Formula & Symmetry & System & Theory & Remark & Result \\
\hline
AlF(CH₃CH(CH₂)CH₃)2 adsorbed on the mixed Al–Co termination of CoAl(110) & - & - & r2SCAN+rVV10//rev-vdW-DF2 & the same calculation in rev-vdW-DF2 missed its lab check on binding energies; some starts fell apart, so it may be short-lived; the slab's lower magnetic state isn't used & harmonic ΔG_ads at 200 °C, 10 Pa -0.78 eV; harmonic ΔG_ads at 300 °C, 10 Pa -0.46 eV; harmonic ΔG_ads at 400 °C, 10 Pa -0.15 eV \\
alpha-Al₂O₃ & R-3c & W in an interstitial position, charge +1, spin 1/2, about Ci symmetry, nucleus: O with 4 Al at 1.87 to 2.20 Å and 1 W at 2.13 Å, 2.13 Å from the atom with the most spin, mean of 2 alike & r2SCAN on HSE06 geometries & - & ¹⁷O quadrupolar coupling constant C_Q 1.77 MHz; net unpaired spin inside the atomic Voronoi polyhedron 0.040 electrons \\
Σ13 (510)[001] symmetric tilt grain boundary in CsCl-type NiAl & - & - & DFT-PBEsol & not checked against measurements & grain boundary energy 1.093 J m⁻² \\
(0001) face of ruthenium with 25% of its hcp hollows filled by oxygen in a 2×2 superstructure & - & surface Ru atom (bonded to 9 Ru, and to Cl of the adsorbate; 1.2 Å below the adsorbate-free surface's top heavy atom; one of 2 alike) beside the adsorbed product of the step TiCl4 → TiCl3* + Cl*, at a coverage of 0.99/nm² & PBEsol ΔSCF on r2SCAN+rVV10 geometries & its lab check passed, but had no case like this; the product may have lower forms & E_B(Ru 3d5/2) (E_F = 0, calibrated to one experimental line) 279.67 eV; ΔE_B(Ru 3d5/2) relative to the substrate line -0.32 eV \\
the gas-phase dissociative electron attachment e⁻ + RuO2F → RuOF + O⁻ & - & - & CCSD(T)//ωB97X-D3(BJ) & not checked against measurements; some of this molecule's thresholds have a large triples correction; a ground state's spin is unsure & thermodynamic threshold (T = 0 K) 3.43 eV \\
bare Si(100), with buckled dimers (p(2×2)) & - & Cl atom (bonded to Zr; one of 2 alike) of intact adsorbed ZrCl4, coverage 0.85 per nm² & r2SCAN on r2SCAN+rVV10 geometries & partly dissociated, with a bond stretched by over 18%; at best metastable, as a reacted form is lower & atoms-in-molecules (AIM) charge on Cl in the ground state -0.59 e; Cl Bader charge (core-hole state, incl. hole charge) 0.06 e; increase in the adsorbate's Bader electron population with the core hole (an overestimate of the charge transfer) 0.41 \\
MoSi₂ & I4/mmm & migration of the Si vacancy, host-atom diffusion & RPBE on r2SCAN geometries & not checked against measurements; activation energies built on it missed their lab check & barrier to migration parallel to the (001) plane 0.52 eV; upper limit on the migration energy for diffusion in all three dimensions 1.14 eV \\
polar orthorhombic (Pca21) Hf0.5Zr0.5O2 with Ge on 6.25% of the cation sites & - & (001) film at -2% biaxial strain, one quasi-random Hf15Zr15Ge2O64 cell, uniform polarization reversal with oxygen crossing the cation planes, through Pbcm & DFT-PBEsol & not checked against measurements & polarisation switching barrier 134.8 meV per formula unit; energy of the switched state referenced to the as-built state, dopants staying on the same sites 1.5 meV per formula unit; ferroelectric polarization P_s along c, half of the total reversal 2P_s 73.5 μC/cm2 \\
OH-covered β-Ga₂O₃(010) with 5.8 terminal OH nm⁻² and 5.8 bridging OH nm⁻² & - & band of the O-H stretch of hydrogen-bonded OH bonded to two Ga (the 3rd highest in wavenumber of 4 such; 2 modes per cell), simulation cell of 1.4 nm² & r2SCAN+rVV10 & - & average interatomic distance in the bonds that stretch 0.989 Å; hydrogen-bonding distance r(H···O) 1.75 Å \\
amorphous In-Ga-Zn oxide (In:Ga:Zn = 2:3:1) & - & Ga atom (with a share of the trapped electrons; neighbours O at 1.86, 1.92 and 1.94 Å; nearest metal In at 2.70 Å; 3.41 Å from the defect) at interstitial H (charge -1; as a hydroxyl; nearest metals Zn at 2.5 Å, Ga at 2.6 Å, In at 2.8 Å, In at 2.9 Å and In at 3.0 Å) & HSE06 ΔSCF on r2SCAN geometries & not checked against measurements; a learned potential made the glass; metals trap two of the electrons, and in HSE06 such forms are almost never as stable as charge +1; includes a lasting rearrangement of the glass; without the cell's charged background, about 0.2 eV higher per unit of positive charge & Ga 2p core-level shift (CLS) from the mean Ga binding energy in the pristine film -0.73 eV \\
α-cristobalite SiO₂(101) surface with 4.9 single silanols/nm² & - & etch step (*O)2SiF2 + H2S(g) → (*O)SiF2(SH) + *OH (H2S breaking the Si-O back bond; once the site has reacted with 1 HF), in-plane cell area of 1.63 nm² & HSE06-D3(BJ)//r2SCAN+rVV10 with a CCSD(T) cluster correction & not checked against measurements & E_ads of the reactant (negative if bound) -0.50 eV; product energy minus the sum of the isolated reactant energies 0.57 eV \\
AlMe2Cl adsorbed on GaN(0001), with three F for every four top Ga atoms & - & adsorbed as the whole molecule, 0.95 per square nanometre & r2SCAN+rVV10 & not checked against measurements; the slab has an unscreened polarization field; at best metastable, as a reacted form is lower in r2SCAN+rVV10; a bond of the surface opens & energy of adsorption from one-half of an isolated [(CH3)2AlCl]2 molecule -2.55 eV \\
gas-phase reaction [La(SH)3]2 → 2 La(SH)3 & - & - & a collision-limit estimate on ωB97M(2)//PBE0-D3(BJ) & not checked against measurements & log₁₀ of the upper-bound high-pressure-limit rate coefficient in s⁻¹ at 200 °C -11.5; log₁₀ of the upper-bound high-pressure-limit rate coefficient in s⁻¹ at 300 °C -6.0; log₁₀ of the upper-bound high-pressure-limit rate coefficient in s⁻¹ at 400 °C -2.2 \\
BO adsorbed on Rh(211) & - & - & r2SCAN+rVV10//rev-vdW-DF2 & the same calculation in rev-vdW-DF2 missed its lab check; the slab's lower magnetic state isn't used & E_f [BH₃(g)/H₂O(g)/H₂(g) reference] -3.08 eV \\
Mo/Ir(100), single adatom at a close-packed step & - & - & transition-state theory on r2SCAN+rVV10 & this method missed its lab check on barriers; the prefactor is assumed, and may be tenfold off & per-path rate constant for interlayer exchange down the step at 25 °C 6.9e-07 s⁻¹; per-path rate constant for interlayer exchange down the step at 100 °C 0.0040 s⁻¹; per-path rate constant for interlayer exchange down the step at 250 °C 79 s⁻¹; per-path rate constant for interlayer exchange down the step at 400 °C 19000 s⁻¹ \\
the gas-phase dissociative ionization e⁻ + GeCl3Br → GeCl3⁺ + Br + 2 e⁻ & - & - & CCSD(T)//ωB97X-D3(BJ) & not checked against measurements & thermodynamic threshold (T = 0 K) 11.66 eV \\
silicon–hydrogen bond hydrolysis by liquid water for silicon modeled as a Si(SiH₃)₂(OH)-H cluster & - & +3 explicit H2O, pure H2O, associative & r2SCAN-D4/SMD//B3LYP-D4 & this method missed its lab check & ΔG‡(25 °C, largest rise from reactants or any earlier minimum) 81.5 kJ mol⁻¹; log10 of the reaction rate per bond in 1/s from the Eyring equation for pure water at 25 °C -1.5 \\
single Sc atom on freestanding monolayer 1H-MoSe₂ with one Mo and its six coordinating Se atoms removed & - & - & HSE06+rVV10 on r2SCAN+rVV10 geometries & the same calculation in r2SCAN+rVV10 missed its lab check; may not be converged; includes a lasting relaxation of the sheet; the empty opening is metastable & energy of the transition state for crossing the sheet, with the free atom as zero -6.39 eV; energy change from an adatom on the pristine sheet to the transition state for crossing the sheet -4.78 eV \\
hexane adsorbed on bare Cu(111) & - & adsorbed as the whole molecule, 0.67 per square nanometre & r2SCAN+rVV10 & - & energy cost of deforming the surface to its adsorbed geometry 0.00 eV; E_def(adsorbate) 0.01 eV; adsorbate-slab interaction energy, excluding deformation energies -0.78 eV; nonlocal correlation contribution to the adsorption energy (dispersion) -0.50 eV \\
CH₃N(CH₃)CH₂CH₂NCH₂ adsorbate on CoSi₂(111), Si-terminated & - & - & detailed balance with unit sticking on r2SCAN+rVV10//rev-vdW-DF2 & the same calculation in rev-vdW-DF2 missed its lab check on binding energies & lg(k_des/s⁻¹) at T = 200 °C -3.8; lg(k_des/s⁻¹) at T = 300 °C 0.5; lg(k_des/s⁻¹) at T = 400 °C 3.4 \\
gas-phase dissociative electron attachment e⁻ + AlBr3(thf) → AlBr2(thf)⁻ + Br & - & thf: tetrahydrofuran & ωB97M-V//ωB97X-D3(BJ) & not checked against measurements & thermodynamic threshold (T = 0 K) 2.91 eV \\
amorphous multicomponent oxide with In, Ga and Zn cations in a mole ratio of 1:4:1 & - & Ga atom (neighbours O at 1.86, 1.86 and 1.88 Å; H at 1.60 Å; nearest metal Ga at 3.02 Å; 1.6 Å from the defect) at an O vacancy holding two H (charge 0; as two H on metals; the missing O was bonded to 3 Ga; nearest metals Ga at 1.8 Å, Ga at 2.0 Å, Ga at 2.4 Å, Ga at 2.8 Å and Zn at 3.2 Å) & LAK on r2SCAN geometries & such values missed their lab check; a learned potential made the glass & nuclear quadrupole coupling constant C_Q of ⁷¹Ga 18.2 MHz; asymmetry parameter η of the electric field gradient tensor 0.77 \\
C in place of one Si atom 4.1 Å below the Si-terminated NbSi2(10-12) surface & - & - & rev-vdW-DF2 & this method missed its lab check on pure metals & ΔE_f(C_Si) vs. CH₄(g) − 2 H₂(g) and solid Si 4.17 eV \\
solid Ga2(C6H14NO)2(Me)4 (C6H14NO has SMILES CNCC(C)(C)C[O-]) & - & molecular crystal, space group P21/c, 2 formula units per primitive cell, hypothetical packing copied from the Al analogue & rev-vdW-DF2 & - & ρ_calc 1.349 g/cm³; unique-axis length 12.124 Å \\
reaction AlH(iPr-amd)* → Al(iPr-amd)* + H* on Al-terminated θ-CuAl2(001) & - & iPr-amd: N,N'-diisopropylacetamidinate & rev-vdW-DF2 & this method puts whole depositions too far uphill & ΔE_rxn (species adsorbed separately) 0.35 eV \\
O interstitial defect in a low-density amorphous InGaZnO₄ network (5.53 g cm⁻³) & - & at a site where it rests at charge 0 as a peroxide ion, with O bonded to Zn at 2.05 Å, Zn at 2.05 Å, Zn at 2.35 Å, and O bonded to Zn at 2.14 Å, In at 2.20 Å, In at 2.26 Å & DFT-HSE06 & a learned potential made the glass; not checked against measurements, and a related check on crystals missed; one site in one model & ε(0/2-) − E_v 1.57 eV \\
Ge–N bond cleavage in Ge(OH)₃-NHGe(OH)₃ (a cluster model of an oxidized germanium nitride surface) by HF in aqueous solution & - & with 3 extra explicit water molecules and 1 M etchant, via an associative route & ωB97M-V/SMD//B3LYP-D4 & this method missed its lab check; the change with temperature is unreliable & ΔG‡(80 °C, largest rise from reactants or any earlier minimum) 37.3 kJ mol⁻¹; log10 of the pseudo-first-order Eyring rate constant per bond in s⁻¹ at 80 °C and 1 mol/L etchant 7.4 \\
F-terminated m-ZrO₂(-111) (18.0 F nm⁻²) & - & ligand transfer F* + SiHCl(CH3)2 → Cl* + SiHF(CH3)2, which hands Cl to a top Zr atom (originally bonded to 5 F and 3 O), cell area 1.33 nm² & rev-vdW-DF2//r2SCAN+rVV10 & r2SCAN+rVV10 missed its lab check on barriers; a lower path may exist; includes a rearrangement after desorption; the starting site has a lower form; the surface is metastable, as it has a lower form & E_a,overall (largest rise from any state to a later one, incl. desorption) 1.50 eV \\
MoN & Pnma & Ti diffusing by the vacancy mechanism, on the Mo site, paired with a V_Mo, axes b < c < a & PBEsol on r2SCAN geometries & not checked against measurements; the perfect host can distort, which makes this less sure & impurity–vacancy binding energy (positive if attractive) 0.08 eV \\
gaseous CH3Br⁻ & - & doublet, in loosely held pieces, anion of: bromomethane & ωB97X-D3(BJ) & - & ZPE 0.837 eV; lowest harmonic vibrational frequency 93 1/cm; highest harmonic frequency 3276 1/cm \\
the gas-phase ion-pair formation e⁻ + OEt → MeCHO⁺ + H⁻ + e⁻ & - & parent molecule: ethoxyl radical & ωB97M-V//ωB97X-D3(BJ) & not checked against measurements; a structure keeps a stray imaginary mode & thermodynamic threshold (T = 0 K) 10.03 eV \\
AlRu & Pm-3m & O in an interstitial position, lowest-energy site, O coordinated by 2 Al and 4 Ru & DFT-r2SCAN & - & O vibrational energy ħω (lowest of three modes, frozen host lattice) 50 meV; second-lowest of the three local vibrational mode energies of O (host atoms fixed) 50 meV; highest O vibrational frequency ħω in the rigid-lattice approximation 77 meV \\